[DFT-r2SCAN] a-InGaZnO (In:Ga:Zn = 3:2:1), O atom (bonded to 2 In and 2 Zn; 3.90 Å from the defect) at interstitial H (charge +1; as a hydroxyl; nearest metals Zn at 2.4 Å, Ga at 2.5 Å, Zn at 2.5 Å, In at 2.9 Å and In at 3.1 Å) (remark: not checked against measurements; a learned potential made the glass; without the cell's charged background, about 0.2 eV higher per unit of positive charge; with the core hole its sign may differ): O 1s binding energy shift in the initial-state approximation, relative to the O mean in the pristine film = -0.36 eV, O 1s BE shift (initial state only, same atom, defective minus pristine) = -0.05 eV
[r2SCAN with semicore states] amorphous ternary oxide containing gallium and zinc in a mole ratio of 1 to 1, O atom (bonded to 2 Ga and 1 Zn at 1.82 to 1.96 Å) (the lower in coupling of 2 such), non-defective cell, melt-quench realization 4 (remark: such values missed their lab check; a learned potential made the glass): ¹⁷O quadrupolar coupling constant C_Q = 5.70 MHz
[r2SCAN+rVV10] a shorted capacitor of wurtzite Al0.86Sc0.14N (0001) between Nb-ended NbN(111) electrodes, 8 cation planes thick, ordered alloy with zigzag chains of the rarer cation, rock-salt NbN strained to fit the film, abrupt single-domain model (remark: not checked against measurements): lowest eigenvalue of the in-plane strain tensor of the electrode matched to the film (tension positive) = 1.6 %, higher principal epitaxial strain of the electrode on the film (tensile positive) = 1.9 %
[PBEsol ΔSCF on r2SCAN+rVV10 geometries] hydroxylated m-ZrO2(-111) slab with 4.5 bridge-bonded OH per nm² of surface, Cl atom (bonded to Zr of the surface; accepting an H bond from O) of intact adsorbed Si(nPr)Cl3, adsorption density 0.75 nm⁻² (remark: not checked against measurements; partly dissociated, with a bond stretched by over 18%; at best metastable, as a reacted form is lower; a bond of the surface opens): Cl 2p3/2 core-level shift with respect to Cl bonded to Si in free Si(nPr)Cl3 = -2.92 eV
[r2SCAN ΔSCF on r2SCAN+rVV10 geometries] amorphous InGaZnO4 with 6.9 OH per nm², C atom (bonded to 3 C) of intact adsorbed Pt(MeCp)Me3, coverage 0.86 per nm² (remark: not checked against measurements; one small patch, and a learned potential made the glass; the surface is metastable, as it has a lower form; partly dissociated, with a bond stretched by over 18%; a bond of the surface opens): core-level C 1s binding-energy shift (relative to C bonded to 3 C and Pt in gaseous Pt(MeCp)Me3) = -1.65 eV, initial-state part of the C 1s shift (relative to C bonded to 3 C and Pt in gaseous Pt(MeCp)Me3) = -0.76 eV, final-state (screening) part of the C 1s shift (relative to C bonded to 3 C and Pt in gaseous Pt(MeCp)Me3) = -0.89 eV
[DFT-r2SCAN] Ru-for-Si substitutional defect at the coincidence heterointerface between C54 TiSi2(001) and Ti-terminated TiN(111), substituting on the most compressed Si site, one solute atom per 1.38 nm², matched at 7:19 surface cells, rotated by 4.2°, TiN strained by -3.1% and -3.6%, with a the shortest axis and c the longest (remark: not checked against measurements; an idealized interface, with no sites tried inside the TiN; may depend strongly on the coverage; the host has moments that may be an artifact; the interface was relaxed in a higher electronic state): impurity segregation energy with respect to a substitutional lattice site in bulk TiSi2 (negative if bound) = -0.52 eV
[DFT-HSE06] rhombohedral YOF in R-3m, interstitial Ni, with the pure elements as reservoirs (remark: a lower state may be missing; a hybrid suits this metal reservoir poorly; not checked against measurements): energy of formation for net charge 0 with the electron chemical potential at the VBM = 4.40 eV, energy of formation for net charge -2 with the electron chemical potential at the VBM = 16.13 eV
[RPBE//r2SCAN+rVV10] (010)-oriented β-Ga2O3 with a hydroxylated surface, 5.8 terminal and 5.8 bridge-bonded OH per nm², reaction O-H* + SnCl4 → O-SnCl3* + HCl (first ligand exchange), 1.37 nm² supercell (remark: r2SCAN+rVV10 missed its lab check on barriers): energy barrier measured from the adsorbed state = 1.30 eV, relative energy of the transition state (zero = separated reactants) = 1.11 eV, energy barrier of the reverse surface reaction, from adsorbed products = 0.17 eV
[HSE06 (relaxed in HSE06)] a-Ga-Zn-O (Ga:Zn = 5:1) containing an O_i defect, Fermi level at the conduction band edge, relative to ½O2 (remark: a learned potential made the glass; not checked against measurements, and a related check on crystals missed): std. dev. of formation energy over sites, q = 0 = 0.24 eV, std. dev. of formation energy over sites, q = -1 = 0.32 eV, std. dev. of formation energy over sites, q = -2 = 0.38 eV
[DFT (LDA)] antipolar Pbca phase of HfO2 with Be substituted on 3.12% of the cation sites and 1.56% of the O sites vacant for charge compensation, lattice-matched to the polar phase's (111) plane under +2% biaxial strain, own minimum-energy orientation, cation disorder from a single Hf31BeO63 SQS (remark: not checked against measurements): total energy difference with respect to the Pca2_1 ferroelectric film = 1.6 meV per formula unit
[rev-vdW-DF2] MoS2 (2H, freestanding monolayer, 2% biaxial compression) with F in place of one S atom (remark: such values missed their lab check): (+1/0) donor level above the valence band = 0.97 eV, donor ionization energy (+1/0) = 0.84 eV, ε(+1/0) vs. vacuum = -5.10 eV, acceptor ionization energy (0/−1) = 1.75 eV, (0/−1) acceptor level below the conduction band = 0.06 eV, ε(0/-1) vs. vacuum = -4.32 eV
[r2SCAN+rVV10] polar orthorhombic (Pca21) ZrO2 with Sc on 12.5% of the cation sites and Mo on 6.25% of the cation sites, stress-free, one quasi-random Zr26Sc4Mo2O64 cell, uniform polarization reversal through the tetragonal structure: saddle-point volume per cation site = 33.96 Å3, calculated bandgap energy (at the transition state) = 2.32 eV